{"compound": "a-Ga-Zn-O (cation ratio Ga:Zn = 1:2)", "system": "O atom (bonded to 4 Zn; 3.69 Å from the defect) at an O vacancy holding two H (charge +2; as one H on metal and a hydroxyl; the missing O was bonded to 1 Ga and 3 Zn; nearest metals Ga at 1.7 Å, Zn at 2.3 Å, Zn at 2.8 Å, Zn at 3.0 Å and Zn at 3.4 Å)", "method": "r²SCAN", "remark": "not checked against measurements; a learned potential made the glass; without the cell's charged background, about 0.2 eV higher per unit of positive charge; with the core hole its sign may differ", "initial-state O 1s binding-energy shift (relative to its element's mean in the defect-free film) [eV]": 0.04, "initial-state O 1s binding-energy shift (relative to the same atom without the defect) [eV]": 0.03}
{"compound": "1L AgLaP₂Se₆ (CuInP₂S₆ prototype)", "system": "zero polar displacement, variable-cell relaxed", "method": "r2SCAN+rVV10", "remark": "not checked against measurements", "energy relative to the polar form [meV per 10-atom cell]": 104.12}
{"compound": "gas-phase SiHCl₃ activation by NiCl₂ through oxidative addition to yield NiH(SiCl₃)Cl₂", "method": "CCSD(T)//ωB97X-D3(BJ)", "remark": "the same calculation in ωB97M-V missed its lab check on activation energies; part of the path wasn't followed, so the barrier may be higher; a far lower saddle may exist; its basis overbinds saddles with such heavy atoms, so the barrier is probably too low", "transition-state enthalpy at 298 K (relative to the separated reactants, triplet path) [kJ/mol]": 202.0}
{"compound": "CuAu-type In₀.₅Ga₀.₅As", "system": "Ag incorporated on the Ga sublattice (AgGa), In and Ga in alternate (001) planes (the real alloy is mostly random), charge -2, atom: Ga with 4 As at 2.41 to 2.50 Å, 4.2 Å from the defect", "method": "PBEsol ΔSCF on r2SCAN geometries", "remark": "such values missed their lab check, which had only other elements; one k-point can split like atoms by about 0.3 eV", "core-level Ga 2p binding-energy shift (relative to the perfect crystal) [eV]": -0.51}